| Formula | Space group | System | experiment | Theory | Result |
|---|---|---|---|---|---|
| Mn2NiO5 | P-1 | - | - | PBE | ρ 5.21 g/cm3; signed distance to the hull of all other phases (positive above) 19 meV per atom; E_coh per atom 4.97 eV/atom |
| Cr2S3 | P6322 | - | Cr2S3 (phase not stated): formation enthalpy = -432.3 kJ/mol (298.15 K) | r²SCAN | formation enthalpy -1.0 eV/atom |
| Ni3Fe4H3 | R3 | - | - | r²SCAN | net magnetization 1.2 Bohr magnetons per atom |
| ThMnI6 | P-31c | - | - | r²SCAN+U+rVV10 | formation enthalpy -1.2 eV/atom |
| HeK4ZnAs2 | R-3m | - | - | HSE06 | calculated lowest direct bandgap 1.79 eV |
| Tl2AgCoF6 | Fm-3m | - | - | r²SCAN+rVV10 | mean atomic volume 15 Å³ per atom |
| BiAgSe2 | P-3m1 | temperature: 300, doping: 20 | - | r²SCAN with spin-orbit coupling | transport effective mass of electrons for n = 10²⁰ cm⁻³ at 300 K 0.32 m_0; maximum n-type power factor at 300 K (τ = 10 fs) 4.7 μW/(cm K²); maximum n-type power factor along the best axis at 300 K (τ = 10 fs) 8.9 μW/(cm K²); inertial (conductivity) effective mass at 300 K with 10²⁰ holes/cm³ 0.46 m_0; power factor S²σ at optimal hole doping at 300 K for a relaxation time of 10 fs 29.5 μW/(cm K²); (S²σ)_max for hole doping along the highest-PF axis (CRTA, τ = 10 fs, T = 300 K) 29.7 μW/(cm K²) |
| PaCsS3 | Cmcm | - | - | r²SCAN+rVV10 | mean atomic volume 30 Å³ per atom |
| Sn2Pt2Ac | P21/m | - | - | r²SCAN | net magnetization 0.0 Bohr magnetons per atom |
| HfFeF6 | Immm | - | - | r²SCAN+U fit to orders, Monte Carlo | Néel temperature from energy mapping 2 K |
| CuGdKI5 | C2/c | - | - | r²SCAN | highest magnetic moment on any atom 7.00 Bohr magnetons; μ0M 0.24 T; min(E_non-FM) − EFM 0.0 meV per magnetic atom |
| VCuBaSe4 | Ama2 | - | - | HSE06 | calculated E_gap 1.4 eV |